Task: estimate the HSE06 (partly with r2SCAN force constants) + T-matrix and Boltzmann transport result for the H$_{N}$ defect in BN (F$\bar{4}$3m) (1 × 10²⁰ cm⁻³ defects in the +1 charge state, 1 unpaired electron each, excluding scattering by free carriers) (remark: the same calculation in r2SCAN missed its lab check on dopants that give free carriers; leaves out scattering by the defect's spin or reorientation; from a small supercell, whose images affect the defect strongly).
Answer: mean phonon-defect scattering rate at 3 THz (mass perturbation only) 0.022 ns⁻¹, mean phonon-defect scattering rate at 4 THz (mass perturbation only) 0.068 ns⁻¹, mean phonon-defect scattering rate at 6 THz (mass perturbation only) 0.33 ns⁻¹, mean phonon-defect scattering rate at 8 THz (mass perturbation only) 1.0 ns⁻¹, mean phonon-defect scattering rate at 12 THz (mass perturbation only) 4.4 ns⁻¹ and mean phonon-defect scattering rate at 16 THz (mass perturbation only) 16 ns⁻¹

Task: estimate the DLPNO-CCSD(T)/CBS//B3LYP-D4 plus ωB97M-V/SMD solvation result for the conversion of H$_{2}$O$_{2}$ and Ge(OH)$_{2}$(SiH$_{3}$)$_{2}$ to H$_{2}$O and Ge(OH)$_{2}$(SiH$_{3}$)(OSiH$_{3}$) in an aqueous medium (pure water as a continuum only, non-dissociated solutes at 1 mol/L) (remark: checked against only a few measurements).
Answer: Gibbs free energy change for the reaction at 25 °C -465.3 kJ mol⁻¹

Task: estimate the rev-vdW-DF2//r2SCAN+rVV10 result for the reaction [C4H12NSi]* + Mo(C6H6)2 → [C4H12NSi]Mo(C6H6)* + C6H6 at a full inhibitor layer of bis(dimethylamino)dimethylsilane (bound by SiMe2(NMe2)2 + H* → SiC4H12N* + C2H7N; 1.8 per nm²) on a-Al$_{2}$O$_{3}$ slab with 7.2 surface OH per nm² (supercell area of 1.11 nm²) (remark: not checked against measurements; a structure isn't fully relaxed; one patch of a glass that a learned potential made; the slab has a lower form).
Answer: reaction energy between isolated reactants and isolated products 1.66 eV

Task: estimate the transition-state theory on rev-vdW-DF2//r2SCAN+rVV10 result for the reaction O-H* + BBr3 → O-BBr2* + HBr (first ligand exchange) on silanol-terminated SiO$_{2}$(101) in the α-cristobalite structure, α$_{OH}$ = 4.9 OH/nm² (single silanols only) (surface supercell of 1.63 nm²) (remark: r2SCAN+rVV10 missed its lab check on barriers).
Answer: lg(r/s⁻¹) per free surface site, gas → TS, 1 Torr, 200 °C 4.1, lg(r/s⁻¹) per free surface site, gas → TS, 1 Torr, 300 °C 3.4, lg(r/s⁻¹) per free surface site, gas → TS, 1 Torr, 400 °C 2.9, log10[k(100 °C)/s⁻¹], starting from the adsorbed state 9.5, log10[k(200 °C)/s⁻¹], starting from the adsorbed state 10.1 and log10[k(300 °C)/s⁻¹], starting from the adsorbed state 10.5